DFT results

La$_{4}$RhPtTe$_{2}$ (space group P2/m, No. 10) by r²SCAN+rVV10 → imaginary dielectric function ε$_{2}$ (interband only) at 0.5 eV 20, imaginary dielectric function ε$_{2}$ (interband only) at 0.75 eV 15, imaginary dielectric function ε$_{2}$ (interband only) at 1 eV 12, imaginary dielectric function ε$_{2}$ (interband only) at 1.25 eV 10, imaginary dielectric function ε$_{2}$ (interband only) at 1.5 eV 8.2, imaginary dielectric function ε$_{2}$ (interband only) at 2 eV 5.1
CuScTiS4 (space group Imma) by r2SCAN meta-GGA → imaginary dielectric function ε$_{2}$ (interband only) at 3 eV 4.9, imaginary dielectric function ε$_{2}$ (interband only) at 5 eV 6.4